Relaxed structures from a DFT study of a vacancy of O at the 180° domain wall on (11-20) in wurtzite ZnO

They can include metastable forms and reference structures, such as a clean host or a free molecule. Learned potentials proposed many of the starting structures, and made any amorphous part.

The defect with the wall at one place (O119Zn120), relaxed in r2SCAN+rVV10:
239
Lattice="10.3901 0 0 0 11.1751 0 -0.0021 2.7935 24.3539" pbc="T T T"
O 2.776 3.072 0.858
Zn 4.808 3.089 0.866
O 7.974 3.071 0.861
Zn 10.004 3.087 0.872
O 0.179 4.937 0.858
Zn 2.209 4.92 0.865
O 5.376 4.936 0.856
Zn 7.407 4.92 0.867
O 2.776 8.661 0.856
Zn 4.807 8.677 0.864
O 7.974 8.66 0.857
Zn 10.004 8.676 0.866
O 0.178 10.527 0.854
Zn 2.208 10.509 0.863
O 5.376 10.525 0.854
Zn 7.406 10.508 0.864
Zn 4.769 0.282 2.456
O 0.197 2.144 2.479
Zn 2.171 2.14 2.461
O 5.395 2.143 2.466
Zn 7.369 2.141 2.466
O 2.796 5.866 2.466
Zn 4.77 5.869 2.458
O 7.992 5.865 2.469
Zn 9.966 5.867 2.465
O 0.197 7.731 2.47
Zn 2.171 7.728 2.458
O 5.394 7.73 2.464
Zn 7.368 7.727 2.459
O 2.795 11.454 2.465
O 7.992 11.454 2.465
Zn 9.965 11.456 2.461
O 2.792 3.069 4.082
Zn 4.767 3.074 4.082
O 7.99 3.067 4.089
Zn 9.963 3.071 4.104
O 0.195 4.937 4.088
Zn 2.168 4.933 4.081
O 5.392 4.938 4.077
Zn 7.366 4.931 4.085
O 2.792 8.659 4.079
Zn 4.765 8.663 4.079
O 7.988 8.658 4.08
Zn 9.961 8.663 4.088
O 0.194 10.529 4.086
Zn 2.168 10.522 4.082
O 5.39 10.527 4.077
Zn 7.363 10.522 4.081
O 0.19 2.147 5.732
Zn 2.165 2.144 5.699
O 5.395 2.144 5.695
Zn 7.371 2.143 5.711
O 2.795 5.866 5.694
Zn 4.769 5.867 5.693
O 7.989 5.862 5.701
Zn 9.964 5.863 5.709
O 0.193 7.731 5.705
Zn 2.167 7.729 5.694
O 5.391 7.731 5.692
Zn 7.366 7.727 5.696
O 2.79 11.454 5.698
Zn 4.766 11.457 5.693
O 7.989 11.451 5.696
Zn 9.962 11.453 5.707
O 2.796 3.073 7.312
Zn 4.772 3.075 7.308
O 7.995 3.071 7.329
O 0.202 4.942 7.329
Zn 2.174 4.938 7.309
O 5.393 4.94 7.309
Zn 7.366 4.934 7.318
O 2.789 8.658 7.311
Zn 4.763 8.661 7.305
O 7.987 8.653 7.314
Zn 9.959 8.651 7.327
O 0.197 10.52 7.325
Zn 2.172 10.522 7.314
O 5.382 10.526 7.31
Zn 7.355 10.514 7.304
Zn 9.967 3.079 7.362
Zn 2.168 2.141 8.926
O 5.415 2.137 8.914
O 2.797 5.88 8.923
Zn 4.772 5.872 8.929
O 8 5.858 8.937
Zn 2.165 7.738 8.935
O 5.392 7.733 8.922
Zn 7.367 7.717 8.934
O 2.786 11.454 8.937
Zn 4.761 11.459 8.93
O 7.992 11.454 8.908
Zn 9.961 11.464 8.928
Zn 7.388 2.141 8.955
O 0.194 2.154 8.996
Zn 9.973 5.845 8.968
O 0.19 7.724 8.956
O 2.802 3.087 10.506
Zn 4.824 3.095 10.5
Zn 2.201 4.918 10.508
O 5.408 4.931 10.513
Zn 7.439 4.89 10.534
O 2.763 8.698 10.527
Zn 4.796 8.697 10.51
O 7.971 8.669 10.524
Zn 9.999 8.725 10.535
Zn 2.151 10.533 10.544
O 5.389 10.533 10.527
Zn 7.415 10.516 10.511
O 8.027 3.043 10.574
O 0.169 4.852 10.555
O 0.125 10.595 10.588
Zn 10.055 2.976 10.704
Zn 2.844 2.145 12.227
O 4.844 2.148 12.22
Zn 0.215 5.881 12.237
O 2.242 5.878 12.219
Zn 5.412 5.884 12.231
O 7.442 5.867 12.237
Zn 2.811 7.72 12.234
O 4.839 7.729 12.22
Zn 8.007 7.712 12.235
O 10.036 7.722 12.226
O 2.166 11.515 12.242
Zn 5.445 11.494 12.238
O 7.468 11.485 12.225
Zn 0.143 11.753 12.223
Zn 8.223 2.085 12.287
Zn 0.17 2.944 13.595
O 7.452 3.05 13.8
O 2.15 3.072 13.794
Zn 5.482 3.075 13.805
Zn 2.831 4.915 13.811
O 4.811 4.921 13.819
Zn 8.059 4.92 13.822
O 10.03 4.851 13.793
Zn 0.251 8.717 13.791
O 2.223 8.683 13.822
Zn 5.441 8.676 13.815
O 7.416 8.672 13.826
Zn 2.831 10.547 13.8
O 4.809 10.535 13.811
Zn 8.059 10.52 13.821
O 10.029 10.586 13.76
Zn 8.056 2.133 15.441
Zn 2.831 2.157 15.404
O 4.811 2.154 15.414
O 10.027 2.155 15.354
Zn 0.252 5.842 15.392
O 2.224 5.867 15.422
Zn 5.444 5.869 15.425
O 7.421 5.86 15.425
Zn 2.846 7.731 15.426
O 4.822 7.732 15.428
Zn 8.054 7.722 15.429
O 10.028 7.724 15.395
Zn 0.258 11.463 15.414
O 2.229 11.462 15.435
Zn 5.438 11.465 15.431
O 7.414 11.452 15.432
Zn 0.252 3.076 16.984
O 2.225 3.077 17.031
Zn 5.44 3.074 17.034
O 7.418 3.072 17.037
Zn 2.849 4.941 17.039
O 4.824 4.94 17.043
Zn 8.045 4.936 17.045
O 10.017 4.94 17.026
Zn 0.252 8.651 17.022
O 2.225 8.661 17.042
Zn 5.45 8.66 17.042
O 7.425 8.654 17.041
Zn 2.852 10.524 17.041
O 4.827 10.524 17.043
Zn 8.044 10.519 17.042
O 10.02 10.522 17.021
Zn 2.847 2.144 18.646
O 10.025 2.149 18.619
Zn 0.253 5.864 18.646
O 10.022 7.732 18.648
Zn 0.253 11.455 18.641
O 4.823 2.144 18.653
Zn 8.05 2.143 18.653
O 2.227 5.867 18.657
Zn 5.448 5.868 18.659
O 7.423 5.865 18.66
Zn 2.851 7.731 18.658
O 4.826 7.732 18.659
Zn 8.049 7.728 18.66
O 2.226 11.454 18.657
Zn 5.45 11.456 18.658
O 7.425 11.454 18.657
Zn 0.254 3.071 20.247
O 2.227 3.07 20.267
Zn 5.451 3.075 20.267
O 7.425 3.069 20.269
Zn 2.852 4.933 20.27
O 4.826 4.938 20.275
Zn 8.05 4.933 20.273
O 10.023 4.938 20.267
Zn 0.256 8.663 20.264
O 2.229 8.66 20.274
Zn 5.451 8.664 20.273
O 7.425 8.658 20.275
Zn 2.853 10.524 20.27
O 4.827 10.527 20.274
Zn 8.05 10.522 20.271
O 10.023 10.529 20.263
Zn 0.252 5.867 21.89
O 2.226 5.866 21.887
Zn 5.449 5.869 21.895
O 7.423 5.866 21.889
Zn 2.85 7.727 21.894
O 4.824 7.73 21.888
Zn 8.047 7.727 21.895
O 10.021 7.731 21.883
Zn 0.253 11.457 21.888
O 2.226 11.455 21.886
Zn 5.449 11.457 21.894
O 7.422 11.454 21.887
Zn 2.849 13.317 21.888
O 4.824 13.319 21.884
Zn 8.047 13.316 21.891
O 10.021 13.32 21.873
Zn 0.215 3.088 23.479
O 2.244 3.072 23.493
Zn 5.411 3.089 23.485
O 7.442 3.072 23.494
Zn 2.812 4.92 23.487
O 4.842 4.936 23.497
Zn 8.01 4.92 23.491
O 10.04 4.938 23.498
Zn 0.214 8.676 23.487
O 2.244 8.66 23.497
Zn 5.412 8.677 23.488
O 7.442 8.66 23.498
Zn 2.812 10.508 23.486
O 4.842 10.524 23.496
Zn 8.009 10.508 23.488
O 10.04 10.526 23.494

The defect with the wall at one place (O119Zn120), relaxed in r2SCAN+rVV10:
239
Lattice="10.3901 0 0 0 11.1751 0 -0.0021 2.7935 24.3539" pbc="T T T"
O 2.781 3.072 0.862
Zn 4.812 3.088 0.872
O 7.98 3.072 0.864
Zn 10.009 3.087 0.877
O 0.184 4.937 0.863
Zn 2.214 4.92 0.869
O 5.382 4.936 0.862
Zn 7.412 4.92 0.872
O 2.782 8.661 0.86
Zn 4.812 8.677 0.87
O 7.979 8.661 0.861
Zn 10.009 8.676 0.871
O 0.184 10.527 0.86
Zn 2.214 10.509 0.866
O 5.382 10.524 0.861
Zn 7.412 10.509 0.87
Zn 4.775 0.283 2.462
O 0.203 2.145 2.484
Zn 2.177 2.141 2.466
O 5.4 2.143 2.473
Zn 7.375 2.142 2.47
O 2.802 5.867 2.47
Zn 4.776 5.869 2.464
O 7.998 5.867 2.472
Zn 9.972 5.868 2.47
O 0.204 7.731 2.475
Zn 2.177 7.728 2.463
O 5.4 7.73 2.47
Zn 7.374 7.728 2.464
O 2.801 11.454 2.468
O 7.998 11.455 2.47
Zn 9.972 11.457 2.467
O 2.799 3.069 4.088
Zn 4.774 3.075 4.09
O 7.997 3.07 4.091
Zn 9.97 3.072 4.11
O 0.202 4.938 4.093
Zn 2.175 4.934 4.085
O 5.399 4.938 4.084
Zn 7.373 4.934 4.088
O 2.8 8.659 4.083
Zn 4.774 8.664 4.085
O 7.995 8.661 4.083
Zn 9.968 8.664 4.094
O 0.201 10.53 4.093
Zn 2.175 10.523 4.084
O 5.398 10.528 4.083
Zn 7.372 10.525 4.087
O 0.199 2.15 5.738
Zn 2.174 2.143 5.704
O 5.401 2.145 5.705
Zn 7.377 2.145 5.712
O 2.802 5.865 5.698
Zn 4.776 5.869 5.699
O 7.997 5.868 5.701
Zn 9.971 5.865 5.713
O 0.202 7.733 5.71
Zn 2.176 7.729 5.697
O 5.399 7.733 5.699
Zn 7.373 7.732 5.7
O 2.799 11.454 5.699
Zn 4.774 11.457 5.699
O 7.998 11.455 5.7
Zn 9.971 11.455 5.715
O 2.806 3.072 7.319
Zn 4.783 3.074 7.323
O 7.998 3.078 7.327
O 0.206 4.941 7.333
Zn 2.179 4.936 7.313
O 5.399 4.941 7.316
Zn 7.374 4.942 7.319
O 2.798 8.654 7.316
Zn 4.774 8.66 7.316
O 7.998 8.662 7.316
Zn 9.972 8.651 7.336
O 0.204 10.523 7.336
Zn 2.179 10.519 7.314
O 5.397 10.525 7.314
Zn 7.372 10.525 7.316
Zn 9.971 3.076 7.371
Zn 2.167 2.133 8.915
O 5.411 2.155 8.944
O 2.801 5.86 8.933
Zn 4.778 5.869 8.933
O 7.998 5.868 8.936
Zn 2.168 7.722 8.928
O 5.401 7.732 8.93
Zn 7.376 7.732 8.931
O 2.809 11.452 8.925
Zn 4.784 11.465 8.927
O 7.994 11.464 8.922
Zn 9.964 11.463 8.943
O 0.196 2.155 9.002
Zn 7.391 2.158 8.953
Zn 9.971 5.843 8.966
O 0.194 7.725 8.963
Zn 2.162 4.92 10.536
O 5.41 4.92 10.539
Zn 7.39 4.915 10.546
O 2.805 8.673 10.531
Zn 4.78 8.677 10.542
O 7.998 8.684 10.536
Zn 2.162 10.52 10.535
O 5.413 10.536 10.547
O 2.768 3.049 10.557
Zn 4.737 3.075 10.553
O 8.072 3.073 10.564
O 0.191 4.851 10.566
Zn 9.97 8.718 10.566
Zn 7.39 10.548 10.557
O 0.192 10.587 10.598
Zn 10.052 2.945 10.757
Zn 1.986 2.083 12.066
O 5.377 2.148 12.137
Zn 7.376 2.146 12.13
O 2.778 5.867 12.12
Zn 4.808 5.884 12.127
O 7.977 5.878 12.139
Zn 10.005 5.882 12.121
O 0.184 7.722 12.131
Zn 2.214 7.712 12.122
O 5.381 7.728 12.137
Zn 7.409 7.722 12.124
O 2.752 11.486 12.131
Zn 4.774 11.495 12.119
O 8.056 11.517 12.115
Zn 10.079 11.755 12.136
Zn 0.162 2.977 13.659
O 2.189 3.042 13.781
Zn 2.779 4.888 13.822
O 4.81 4.931 13.845
Zn 8.015 4.919 13.85
O 10.047 4.853 13.804
Zn 0.22 8.725 13.823
O 2.247 8.669 13.833
Zn 5.422 8.697 13.848
O 7.456 8.699 13.831
Zn 2.803 10.517 13.845
O 4.829 10.533 13.83
Zn 8.069 10.534 13.812
O 10.094 10.594 13.77
Zn 5.394 3.095 13.857
O 7.417 3.087 13.852
Zn 2.829 2.142 15.399
O 4.803 2.137 15.442
Zn 8.049 2.141 15.432
O 10.022 2.153 15.364
Zn 0.245 5.846 15.39
O 2.218 5.857 15.42
Zn 5.445 5.872 15.429
O 7.421 5.88 15.435
Zn 2.851 7.716 15.422
O 4.826 7.733 15.435
Zn 8.052 7.739 15.422
O 10.028 7.724 15.402
Zn 0.257 11.464 15.429
O 2.226 11.454 15.449
Zn 5.456 11.459 15.426
O 7.432 11.454 15.42
Zn 0.251 3.079 16.997
O 2.223 3.07 17.027
Zn 5.446 3.074 17.049
O 7.421 3.073 17.046
Zn 2.851 4.933 17.039
O 4.825 4.939 17.049
Zn 8.044 4.938 17.049
O 10.017 4.942 17.029
Zn 0.259 8.65 17.03
O 2.232 8.652 17.043
O 7.429 8.657 17.047
O 4.836 10.525 17.047
Zn 8.046 10.521 17.042
O 10.022 10.519 17.032
Zn 5.455 8.66 17.052
Zn 2.863 10.514 17.051
Zn 2.848 2.142 18.645
O 10.028 2.147 18.626
Zn 0.256 5.862 18.649
Zn 0.257 11.453 18.65
O 4.824 2.143 18.663
Zn 8.053 2.143 18.659
O 2.23 5.861 18.657
Zn 5.45 5.866 18.665
O 7.425 5.865 18.665
Zn 2.853 7.726 18.661
O 4.828 7.73 18.665
Zn 8.052 7.729 18.663
O 10.026 7.73 18.652
O 2.231 11.45 18.66
Zn 5.453 11.456 18.664
O 7.429 11.454 18.659
Zn 0.257 3.07 20.254
O 2.23 3.067 20.268
Zn 5.453 3.074 20.275
O 7.428 3.069 20.276
Zn 2.854 4.931 20.273
O 4.828 4.937 20.281
Zn 8.052 4.933 20.277
O 10.026 4.936 20.271
Zn 0.259 8.661 20.269
O 2.232 8.656 20.277
Zn 5.455 8.662 20.278
O 7.428 8.658 20.279
Zn 2.857 10.521 20.275
O 4.83 10.526 20.279
Zn 8.053 10.521 20.274
O 10.026 10.527 20.27
Zn 0.256 5.865 21.895
O 2.229 5.864 21.889
Zn 5.452 5.868 21.9
O 7.426 5.865 21.893
Zn 2.853 7.726 21.898
O 4.827 7.729 21.893
Zn 8.05 7.727 21.899
O 10.024 7.729 21.888
Zn 0.257 11.456 21.894
O 2.23 11.453 21.89
Zn 5.452 11.456 21.899
O 7.426 11.454 21.89
Zn 2.852 13.315 21.891
O 4.827 13.317 21.892
Zn 8.051 13.315 21.897
O 10.025 13.319 21.879
Zn 0.219 3.087 23.485
O 2.248 3.071 23.496
Zn 5.415 3.088 23.491
O 7.446 3.072 23.5
Zn 2.816 4.92 23.491
O 4.846 4.935 23.503
Zn 8.014 4.92 23.495
O 10.044 4.937 23.503
Zn 0.218 8.675 23.491
O 2.248 8.659 23.5
Zn 5.415 8.675 23.493
O 7.446 8.66 23.502
Zn 2.816 10.507 23.491
O 4.847 10.523 23.502
Zn 8.014 10.508 23.492
O 10.044 10.525 23.5

The defect with the wall at one place (O119Zn120), relaxed in r2SCAN+rVV10:
239
Lattice="10.3901 0 0 0 11.1751 0 -0.0021 2.7935 24.3539" pbc="T T T"
O 2.78 3.07 0.864
Zn 4.811 3.089 0.872
O 7.977 3.071 0.863
Zn 10.007 3.087 0.877
O 0.182 4.937 0.863
Zn 2.212 4.918 0.871
O 5.379 4.937 0.861
Zn 7.41 4.919 0.87
O 2.78 8.659 0.861
Zn 4.811 8.678 0.869
O 7.976 8.659 0.859
Zn 10.006 8.676 0.871
O 0.181 10.527 0.859
Zn 2.211 10.507 0.868
O 5.379 10.526 0.858
Zn 7.41 10.508 0.867
Zn 4.771 0.282 2.461
O 0.199 2.145 2.485
Zn 2.173 2.14 2.469
O 5.396 2.143 2.474
Zn 7.37 2.141 2.467
O 2.798 5.866 2.473
Zn 4.772 5.869 2.463
O 7.994 5.866 2.471
Zn 9.967 5.867 2.469
O 0.2 7.731 2.475
Zn 2.173 7.727 2.463
O 5.396 7.73 2.47
Zn 7.37 7.728 2.462
O 2.797 11.454 2.469
O 7.993 11.454 2.469
Zn 9.967 11.457 2.465
O 2.792 3.068 4.092
Zn 4.767 3.074 4.09
O 7.991 3.069 4.089
Zn 9.964 3.071 4.109
O 0.196 4.938 4.092
Zn 2.169 4.933 4.088
O 5.392 4.938 4.083
Zn 7.366 4.933 4.087
O 2.793 8.659 4.084
Zn 4.767 8.664 4.084
O 7.989 8.66 4.082
Zn 9.962 8.664 4.092
O 0.195 10.53 4.091
Zn 2.169 10.523 4.085
O 5.391 10.528 4.083
Zn 7.365 10.523 4.085
O 0.192 2.15 5.737
Zn 2.167 2.145 5.711
O 5.392 2.145 5.706
Zn 7.368 2.144 5.708
O 2.794 5.865 5.702
Zn 4.768 5.868 5.698
O 7.99 5.867 5.699
Zn 9.964 5.865 5.711
O 0.195 7.732 5.709
Zn 2.169 7.729 5.699
O 5.391 7.733 5.698
Zn 7.366 7.731 5.699
O 2.791 11.455 5.7
Zn 4.766 11.456 5.698
O 7.99 11.454 5.7
Zn 9.964 11.456 5.711
O 2.794 3.072 7.331
Zn 4.771 3.075 7.322
O 7.989 3.076 7.323
O 0.197 4.941 7.332
Zn 2.17 4.938 7.319
O 5.391 4.94 7.314
Zn 7.365 4.941 7.316
O 2.791 8.656 7.318
Zn 4.766 8.66 7.315
O 7.99 8.66 7.315
Zn 9.964 8.653 7.332
O 0.195 10.524 7.332
Zn 2.171 10.521 7.315
O 5.389 10.525 7.315
Zn 7.363 10.523 7.314
Zn 9.962 3.077 7.367
Zn 2.161 2.139 8.938
O 5.394 2.154 8.945
Zn 7.374 2.156 8.947
O 2.794 5.863 8.94
Zn 4.772 5.867 8.934
O 7.989 5.867 8.933
Zn 2.165 7.728 8.935
O 5.393 7.731 8.931
Zn 7.37 7.732 8.934
O 2.8 11.457 8.924
Zn 4.777 11.461 8.93
O 7.982 11.461 8.925
Zn 9.953 11.462 8.939
O 0.187 2.155 8.999
Zn 9.963 5.849 8.964
O 0.19 7.728 8.959
Zn 4.709 3.07 10.548
Zn 2.16 4.926 10.542
O 5.397 4.915 10.537
Zn 7.377 4.911 10.537
O 2.794 8.678 10.539
Zn 4.77 8.678 10.536
O 7.992 8.678 10.539
Zn 2.159 10.534 10.534
O 2.736 3.043 10.591
O 8.055 3.065 10.553
O 0.187 4.874 10.564
Zn 9.964 8.709 10.559
O 5.397 10.54 10.553
Zn 7.377 10.543 10.555
O 0.186 10.584 10.588
Zn 10.033 2.972 10.723
O 5.391 2.142 12.139
Zn 7.336 2.143 12.138
O 2.807 5.869 12.143
Zn 4.782 5.867 12.15
O 7.99 5.877 12.14
O 0.204 7.723 12.145
O 5.394 7.729 12.143
Zn 7.366 7.733 12.149
O 2.747 11.518 12.141
O 8.065 11.496 12.136
Zn 1.897 2.138 12.158
Zn 9.962 5.866 12.157
Zn 2.177 7.726 12.15
Zn 4.718 11.479 12.151
Zn 10.044 11.701 12.153
Zn 10.075 2.96 13.526
O 2.727 3.034 13.701
Zn 4.755 3.087 13.713
O 8.053 3.072 13.693
O 0.173 4.852 13.716
Zn 2.201 4.898 13.721
O 5.39 4.911 13.74
Zn 7.429 4.899 13.732
O 2.785 8.678 13.739
Zn 4.818 8.697 13.736
O 7.975 8.685 13.738
Zn 10 8.728 13.71
Zn 2.2 10.515 13.724
O 5.394 10.541 13.725
Zn 7.433 10.541 13.714
O 0.167 10.583 13.694
Zn 2.796 2.115 15.445
O 4.824 2.146 15.436
Zn 8.072 2.147 15.424
O 10.097 2.159 15.358
Zn 0.201 5.857 15.415
O 2.237 5.859 15.431
Zn 5.425 5.882 15.449
O 7.454 5.87 15.44
Zn 2.814 7.704 15.448
O 4.845 7.725 15.444
Zn 8.026 7.717 15.445
O 10.058 7.724 15.412
O 7.46 11.483 15.441
O 2.248 11.44 15.453
Zn 0.222 11.47 15.454
Zn 5.43 11.486 15.451
Zn 0.261 3.079 16.997
O 2.233 3.074 17.044
Zn 5.461 3.074 17.027
O 7.438 3.07 17.024
Zn 2.858 4.934 17.035
O 4.833 4.935 17.048
Zn 8.053 4.936 17.045
O 10.025 4.938 17.04
Zn 0.261 8.651 17.028
Zn 5.46 8.66 17.041
O 7.434 8.662 17.046
Zn 2.868 10.51 17.047
O 4.842 10.524 17.044
Zn 8.049 10.525 17.036
O 10.025 10.516 17.041
O 2.234 8.653 17.05
Zn 8.059 2.141 18.649
O 10.034 2.147 18.627
Zn 2.865 2.139 18.655
O 4.839 2.147 18.653
Zn 0.266 5.866 18.656
O 2.239 5.86 18.659
Zn 5.457 5.868 18.665
O 7.431 5.865 18.663
Zn 2.863 7.724 18.667
O 4.837 7.733 18.663
Zn 8.058 7.728 18.663
O 10.031 7.73 18.655
O 2.241 11.45 18.661
Zn 0.268 11.455 18.655
Zn 5.461 11.458 18.664
O 7.435 11.453 18.66
Zn 0.263 3.07 20.253
O 2.236 3.066 20.271
Zn 5.461 3.074 20.27
O 7.436 3.068 20.267
Zn 2.861 4.93 20.275
O 4.835 4.937 20.279
Zn 8.059 4.933 20.275
O 10.032 4.936 20.273
Zn 0.264 8.662 20.271
O 2.237 8.656 20.279
Zn 5.461 8.663 20.277
O 7.434 8.658 20.278
Zn 2.862 10.52 20.276
O 4.836 10.527 20.277
Zn 8.059 10.522 20.273
O 10.033 10.528 20.271
Zn 0.26 5.866 21.897
O 2.234 5.863 21.891
Zn 5.456 5.868 21.9
O 7.43 5.864 21.892
Zn 2.857 7.725 21.9
O 4.831 7.729 21.892
Zn 8.054 7.726 21.898
O 10.028 7.729 21.889
Zn 0.261 11.456 21.896
O 2.234 11.453 21.892
Zn 5.456 11.457 21.898
O 7.43 11.454 21.89
Zn 2.857 13.314 21.894
O 4.832 13.318 21.887
Zn 8.054 13.315 21.892
O 10.028 13.319 21.878
Zn 0.22 3.087 23.485
O 2.25 3.07 23.498
Zn 5.417 3.089 23.488
O 7.447 3.071 23.496
Zn 2.818 4.918 23.494
O 4.848 4.937 23.503
Zn 8.016 4.919 23.494
O 10.046 4.937 23.504
Zn 0.22 8.675 23.492
O 2.25 8.658 23.502
Zn 5.417 8.677 23.492
O 7.447 8.659 23.501
Zn 2.818 10.506 23.492
O 4.848 10.524 23.5
Zn 8.015 10.507 23.491
O 10.045 10.525 23.5

The defect with the wall at one place (O119Zn120), relaxed in r2SCAN+rVV10:
239
Lattice="10.3901 0 0 0 11.1751 0 -0.0021 2.7935 24.3539" pbc="T T T"
O 2.781 3.07 0.863
Zn 4.812 3.088 0.872
O 7.979 3.071 0.864
Zn 10.009 3.086 0.878
O 0.184 4.936 0.863
Zn 2.214 4.919 0.87
O 5.38 4.935 0.861
Zn 7.411 4.919 0.871
O 2.781 8.66 0.86
Zn 4.811 8.677 0.869
O 7.979 8.66 0.861
Zn 10.008 8.676 0.871
O 0.183 10.526 0.859
Zn 2.213 10.508 0.866
O 5.38 10.524 0.859
Zn 7.41 10.508 0.868
Zn 4.773 0.282 2.461
O 0.201 2.144 2.485
Zn 2.175 2.14 2.468
O 5.398 2.143 2.474
Zn 7.372 2.141 2.469
O 2.8 5.866 2.471
Zn 4.774 5.868 2.463
O 7.996 5.866 2.472
Zn 9.969 5.867 2.469
O 0.202 7.73 2.474
Zn 2.175 7.727 2.462
O 5.398 7.73 2.469
Zn 7.372 7.727 2.463
O 2.799 11.454 2.468
O 7.996 11.454 2.469
Zn 9.969 11.456 2.465
O 2.795 3.069 4.091
Zn 4.77 3.074 4.09
O 7.994 3.069 4.09
Zn 9.967 3.071 4.109
O 0.199 4.937 4.091
Zn 2.171 4.933 4.087
O 5.395 4.937 4.083
Zn 7.369 4.932 4.087
O 2.796 8.659 4.083
Zn 4.77 8.664 4.084
O 7.992 8.659 4.083
Zn 9.965 8.663 4.091
O 0.198 10.529 4.09
Zn 2.171 10.523 4.084
O 5.394 10.527 4.082
Zn 7.368 10.523 4.086
O 0.195 2.149 5.737
Zn 2.17 2.144 5.709
O 5.395 2.144 5.705
Zn 7.371 2.144 5.71
O 2.797 5.865 5.7
Zn 4.771 5.868 5.697
O 7.993 5.866 5.7
Zn 9.967 5.864 5.711
O 0.198 7.731 5.707
Zn 2.172 7.729 5.697
O 5.394 7.732 5.697
Zn 7.369 7.731 5.699
O 2.794 11.455 5.699
Zn 4.769 11.456 5.698
O 7.993 11.453 5.7
Zn 9.966 11.455 5.71
O 2.797 3.073 7.327
Zn 4.775 3.074 7.322
O 7.992 3.075 7.325
O 0.201 4.94 7.33
Zn 2.173 4.938 7.317
O 5.394 4.939 7.313
Zn 7.368 4.94 7.316
O 2.794 8.656 7.316
Zn 4.769 8.659 7.314
O 7.993 8.66 7.315
Zn 9.967 8.652 7.33
O 0.198 10.523 7.33
Zn 2.174 10.522 7.313
O 5.392 10.524 7.314
Zn 7.366 10.523 7.315
Zn 9.965 3.076 7.369
Zn 2.162 2.14 8.933
O 5.399 2.154 8.943
O 2.797 5.865 8.937
Zn 4.774 5.867 8.932
O 7.992 5.866 8.933
Zn 2.167 7.729 8.932
O 5.396 7.731 8.929
Zn 7.372 7.731 8.932
O 2.803 11.458 8.922
Zn 4.779 11.462 8.928
O 7.984 11.46 8.925
Zn 9.955 11.463 8.934
O 0.188 2.155 9.001
Zn 7.379 2.156 8.95
Zn 9.966 5.845 8.961
O 0.192 7.725 8.956
Zn 4.718 3.068 10.55
Zn 2.162 4.93 10.542
O 5.4 4.915 10.535
Zn 7.38 4.91 10.537
O 2.796 8.681 10.535
Zn 4.773 8.676 10.536
O 7.991 8.678 10.539
Zn 2.162 10.537 10.534
O 2.745 3.049 10.581
O 8.059 3.063 10.56
O 0.188 4.869 10.562
Zn 9.964 8.706 10.556
O 5.398 10.54 10.552
Zn 7.379 10.545 10.557
O 0.187 10.58 10.581
Zn 10.039 2.963 10.736
Zn 1.909 2.142 12.137
O 5.39 2.145 12.142
Zn 7.337 2.143 12.141
O 2.803 5.872 12.142
Zn 4.778 5.866 12.141
O 7.987 5.871 12.142
Zn 9.957 5.872 12.139
O 0.202 7.728 12.143
Zn 2.175 7.731 12.139
O 5.391 7.73 12.143
Zn 7.364 7.73 12.141
O 2.743 11.515 12.142
Zn 4.715 11.481 12.142
O 8.059 11.49 12.143
Zn 10.038 11.691 12.14
Zn 10.043 2.966 13.549
O 2.75 3.049 13.695
Zn 4.722 3.07 13.741
O 8.063 3.066 13.722
O 0.192 4.869 13.719
Zn 2.164 4.926 13.745
O 5.403 4.914 13.748
O 2.8 8.68 13.746
O 7.996 8.68 13.745
Zn 9.968 8.707 13.736
O 5.403 10.537 13.731
Zn 7.382 10.543 13.733
O 0.19 10.578 13.701
Zn 7.382 4.909 13.75
Zn 4.776 8.678 13.756
Zn 2.164 10.533 13.754
Zn 2.207 2.118 15.324
Zn 7.429 2.148 15.32
O 0.176 2.156 15.271
O 5.389 2.153 15.331
O 2.781 5.86 15.338
Zn 4.816 5.88 15.337
O 7.975 5.868 15.341
Zn 10.003 5.861 15.302
O 0.178 7.722 15.32
Zn 2.21 7.707 15.331
O 5.381 7.728 15.347
Zn 7.414 7.716 15.334
O 2.793 11.456 15.35
Zn 4.827 11.478 15.341
Zn 9.992 11.483 15.33
O 7.966 11.465 15.352
Zn 0.203 3.09 17.012
O 2.236 3.068 17.04
O 10.048 4.942 17.043
Zn 0.213 8.667 17.049
O 10.045 10.521 17.041
Zn 5.424 3.09 17.058
O 7.452 3.08 17.05
Zn 2.813 4.914 17.063
O 4.842 4.934 17.059
Zn 8.019 4.929 17.066
O 2.245 8.655 17.053
Zn 5.421 8.674 17.069
O 7.449 8.659 17.059
Zn 2.823 10.499 17.065
O 4.853 10.522 17.058
Zn 8.011 10.508 17.065
Zn 2.852 2.139 18.643
O 10.03 2.145 18.631
Zn 0.26 11.456 18.646
O 4.827 2.144 18.656
Zn 8.055 2.141 18.651
Zn 0.259 5.866 18.652
O 2.232 5.863 18.663
Zn 5.452 5.867 18.66
O 7.426 5.867 18.667
Zn 2.854 7.724 18.656
O 4.828 7.729 18.667
Zn 8.053 7.727 18.662
O 10.026 7.729 18.659
O 2.233 11.451 18.661
Zn 5.455 11.459 18.66
O 7.429 11.456 18.666
Zn 0.262 3.073 20.256
O 2.235 3.066 20.268
Zn 5.458 3.075 20.272
O 7.431 3.067 20.272
Zn 2.86 4.928 20.278
O 4.833 4.937 20.28
Zn 8.056 4.93 20.279
O 10.028 4.937 20.273
Zn 0.264 8.665 20.274
O 2.236 8.655 20.277
Zn 5.458 8.664 20.28
O 7.431 8.657 20.281
Zn 2.861 10.519 20.276
O 4.833 10.527 20.278
Zn 8.057 10.519 20.278
O 10.03 10.529 20.27
Zn 0.258 5.866 21.897
O 2.232 5.864 21.891
Zn 5.454 5.867 21.9
O 7.428 5.864 21.893
Zn 2.856 7.725 21.898
O 4.829 7.728 21.893
Zn 8.053 7.726 21.9
O 10.026 7.729 21.889
Zn 0.259 11.457 21.894
O 2.232 11.453 21.89
Zn 5.454 11.456 21.899
O 7.428 11.454 21.892
Zn 2.855 13.314 21.891
O 4.829 13.317 21.888
Zn 8.053 13.315 21.894
O 10.027 13.319 21.878
Zn 0.22 3.087 23.485
O 2.249 3.07 23.496
Zn 5.416 3.088 23.489
O 7.447 3.071 23.498
Zn 2.817 4.918 23.493
O 4.847 4.935 23.503
Zn 8.015 4.919 23.495
O 10.045 4.937 23.504
Zn 0.22 8.675 23.493
O 2.25 8.658 23.501
Zn 5.416 8.676 23.493
O 7.447 8.659 23.502
Zn 2.817 10.506 23.491
O 4.847 10.523 23.501
Zn 8.014 10.507 23.492
O 10.045 10.525 23.499
